1. InAg2Au3(11-20) surface (space group P-6m2), 8.9 Å slab: DFT-r2SCAN work function φ 4.43 eV
2. Pd5Pt2(001) surface (space group C2/m), 6.1 Å slab: BEEF-vdW work function φ 5.03 eV
3. Sc3GeTe2 (space group Fddd), (001) surface, 12.0 Å film: DFT-PBEsol work function φ 3.80 eV
4. NbZr3N3(001) surface (space group Cmcm), 9.2 Å slab: r²SCAN+SOC work function φ 2.97 eV
5. ZnAu2Ca2(100) surface (space group P4/mbm), 11.0 Å slab: MS0 work function φ 2.77 eV
6. GeSi6C(11-20) surface (space group R3m), 9.2 Å slab: BLYP work function φ 4.46 eV
7. Mn2GeO4(010) surface (space group Pbam), 13.9 Å slab: DFT (LDA) (remark: not the ground state) work function φ 4.30 eV
8. SnPt2Y(10-10) surface (space group P63/mmc), 7.8 Å slab: HISS work function φ 3.81 eV
9. NiMg5(101) surface (space group P4/mmm), 9.0 Å slab: DFT-HSE06 work function φ 3.30 eV
10. MoNb11(010) surface (space group Cmmm), 20.8 Å slab: DFT-PBEsol work function φ 4.61 eV
11. FeHfScMg(110) surface (space group P4mm), 4.3 Å slab: WC work function φ 3.18 eV
12. ScY2Mg(110) surface (space group P4/mmm), 7.4 Å slab: DFT-PBEsol work function φ 3.20 eV
13. ScCa2O3(001) surface (space group Immm), 14.8 Å slab: MS0 work function φ 3.49 eV
14. Zn4Ag3Co(110) surface (space group P4/mmm), 6.0 Å slab: DFT-HSE06 work function φ 4.22 eV
15. ThCr2Si2-type Ir2GdSi2(100) surface, 6.1 Å slab: DFT-PBEsol (remark: not the ground state) work function φ 4.41 eV
16. Zn5Ag4Hf(110) surface (space group P4/mmm), 4.3 Å slab: DFT-r2SCAN work function φ 4.25 eV